Calculated properties

Crystal, System, Method, Remark, Adsorption energy E_ads of the reactant (negative = exothermic) [eV], Reaction energy from separated reactants to separated products [eV], "Reaction energy ΔE at the best site sampled, with reactants and products at infinite separation [eV]", pre-desorption reaction energy E_rxn (vs. separated reactants) [eV], Energy cost of releasing the product molecule from the surface into the gas phase [eV]
α-cristobalite SiO2(101) at a hydroxyl coverage of 4.9 nm⁻² (one OH per silanol Si), "reaction O-InMe(dmp)* + H2O → O-In(OH)(dmp)* + CH4 (co-reactant's ligand exchange; following O-H* + InMe2(dmp) → O-InMe(dmp)* + CH4; the grafted In is bonded to one O of the surface; dmp = 3-dimethylaminopropyl), 1.63 nm² cell", HSE06-D3(BJ)//r2SCAN+rVV10, not checked against measurements, -0.72, -0.66, -0.87, -0.85, 0.19